* GaAs (F-43m) with a substitutional selenium concentration of 1.4×10²¹ cm⁻³ (6.25% of the arsenic sublattice), periodic dopants in charge state q = 0, undoped lattice parameters from r2SCAN, w/o SOC: r2SCAN (remark: the same calculation in HSE06 missed its lab check) calculated bandgap shift of the undoped host with the same number of added electrons and a uniform compensating background -0.008 eV
* reaction TaI* → Ta* + I* on N-terminated ε-TaN(10-11): r²SCAN+rVV10//rev-vdW-DF2 (remark: this method puts whole depositions too far uphill) reaction energy relative to isolated adsorbed species, without coadsorbate interactions 0.32 eV
* wurtzite-type GaN with lithium substituted on 12.5% and niobium on 12.5% of the cation sites, fully relaxed, single Ga₃₆Li₆Nb₆N₄₈ SQS: r²SCAN+rVV10 (remark: the gap is narrow, which makes responses unsure) mean Z* of Ga normal to the c axis 2.74 e, average Born effective charge of Ga, ∥ c 2.88 e, mean Z* of Nb normal to the c axis 4.20 e, average Born effective charge of Nb, ∥ c 5.12 e, mean Z* of Li normal to the c axis 0.94 e, average Born effective charge of Li, ∥ c 1.01 e
* aqueous cleavage of the Si-N bond of Si(NH2)2-NH in the ring Si(NH2)2NH(SiH2NH)2 (a cluster model of silicon nitride) by F⁻, with 3 extra explicit water molecules and 1 M etchant, via an associative route: LC-ωPBE-D3(BJ)/SMD//B3LYP-D4 (remark: this method missed its lab check; the change with temperature is unreliable; ωB97M-V's Si-N barriers are far below those from measured etch rates) lg(k/s⁻¹) per bond from Eyring theory at 80 °C and c(etchant) = 1 mol/L -1.3
* surface-bound Mo[N(CH₃)₂]4 on Mo₃Si(110) with silicon termination: rev-vdW-DF2 (remark: an adsorbed state has a lower form, perhaps behind a barrier) longest intra-adsorbate Mo-N bond length 1.94 Å, adsorbate C–N bond length 1.46 Å
* silanol-terminated SiO₂(101) in the α-cristobalite structure, α_OH = 4.9 OH/nm² (single silanols only), reaction O-SiPh(OMe)2* + H2O → O-Si(OH)(OMe)2* + C6H6 (co-reactant's ligand exchange; following O-H* + SiPh(OMe)3 → O-SiPh(OMe)2* + MeOH; the grafted Si is bonded to one O of the surface), 1.63 nm² simulation cell: HSE06-D3(BJ)//r²SCAN+rVV10 (remark: r2SCAN+rVV10 missed its lab check on barriers) energy barrier measured from the adsorbed state 2.30 eV, transition-state energy relative to the separated reactants 1.56 eV, ΔE‡_rev (adsorbed products) 2.68 eV
* fluorinated monoclinic HfO₂(1̄11) surface (18.3 F/nm²), O atom (bonded to H and C; donating an H bond to F) of intact adsorbed acetic acid, adsorbed at a surface density of 0.76 × 10¹⁴ per cm²: r²SCAN+rVV10 (remark: the surface is metastable, as it has a lower form; a bond of the surface opens) d(O–H) 1.00 Å, d(O–C) 1.30 Å, H···F distance of the donated hydrogen bond 1.60 Å, height relative to the topmost heavy atom of the surface before adsorption 1.5 Å
* ferroelectric Pca2_1 Hf₀.₅Zr₀.₅O₂(001) film sandwiched between Au(111) electrodes under short-circuit conditions, 8 cation planes thick, ordered alloy, fcc Au strained to fit the film, abrupt single-domain model, polarization counted from cubic fluorite, at the interface that the polarization points away from: r²SCAN+rVV10 (remark: not checked against measurements; an electrode reconstructed; the film reconstructed here) areal density of O(film)–Au(electrode) contacts 6.3 per nm², smallest interatomic separation between film-side O and electrode-side Au 2.12 Å, average O(film)–Au(electrode) bond length 2.18 Å, areal density of Zr(film)–Au(electrode) contacts 5.0 per nm², smallest interatomic separation between film-side Zr and electrode-side Au 3.45 Å, average Zr(film)–Au(electrode) bond length 3.61 Å
* gas-phase dissociation Si(OH)2(OMe)2⁺ → Si(OH)(OMe)2 + OH⁺: ωB97M-V//ωB97X-D3(BJ) (remark: not checked against measurements) fragmentation energy at 0 K 9.12 eV
* amorphous multicomponent oxide with In, Ga and Zn cations in a mole ratio of 5:1:3, O atom (neighbours Zn at 1.95 Å (which has 4 O), Zn at 2.08 Å (5 O), In at 2.20 Å (5 O), In at 2.22 Å (6 O); 2.41 Å from the defect) at interstitial H (charge 0; as H on metal; nearest metals Zn at 1.8 Å, In at 2.0 Å, In at 2.7 Å, Zn at 2.9 Å and Zn at 3.6 Å): r2SCAN (remark: a learned potential made the glass; the structure isn't a minimum in HSE06; this form is never the stable one in HSE06) s-orbital spin population in the atom's PAW sphere 0.005 electrons, p spin population ρ_p inside the atom's PAW sphere 0.146 electrons
* OH⁻ attack on a Si(OH)₃-OSi(OH)₃ cluster representing SiO₂ with Si–O bond rupture in aqueous medium, 1 further explicit water, etchant at 1 mol/L, associative path: DLPNO-CCSD(T)/CBS//B3LYP-D4 plus ωB97M-V/SMD solvation (remark: this method missed its lab check; with so few waters the separated reactants lie too high, so the etchant seems too reactive) reactant-complex free energy at 25 °C, referenced to the free reactants -52.3 kJ mol⁻¹, Gibbs free energy of the first transition state (Si-O bond formation) relative to the separated reactants at 25 °C 2.7 kJ mol⁻¹, G_rel of the intermediate (adduct, 25 °C, separated reactants as reference) -33.1 kJ mol⁻¹, ΔG(isolated reactants → transition state 2) for cleavage of the Si–O bond at 25 °C -12.5 kJ mol⁻¹, ΔG(separated reactants → product complex) at 25 °C -40.1 kJ mol⁻¹
* gas-phase reaction MoCp(CO)2(NO) → MoCp(CO)(NO) + CO: rev-vdW-DF2//PBE0-D3(BJ) (remark: the same calculation in ωB97M-V missed its lab check; a ground state's spin is unsure) enthalpy change for the reaction at 298 K 231.1 kJ mol⁻¹